First-principles data

Crystal  Symmetry  Case  Functional  Remark  Result
monoclinic HfO2  -  Si–Si complex (Si_Hf–Si_Hf), net spin 0 μB at charge 0 and 1 μB at charge -1  DFT-r2SCAN  one charge is never the lowest (negative U); the host also self-traps holes; such energies were too low in their lab check  Eem for hole capture at q = -1 (vertical, if radiative) 1.74 eV
4H-SiC  P6_3mc, #186  Mg–B complex (Mg_Si–B_C), on the hexagonal site of Si and the quasi-cubic site of C, net spin 1 μB at charge 0 and 0 μB at charge -1  DD-r2SCAN  one charge is never the lowest (negative U); such values missed their lab check  photon energy of vertical emission on electron capture at charge 0, if radiative 2.31 eV; vertical absorption energy for exciting an electron from the defect at charge -1 to the conduction band 3.01 eV; Eem for hole capture at q = -1 (vertical, if radiative) 0.50 eV; Franck-Condon photoionization energy for hole release from charge 0 1.19 eV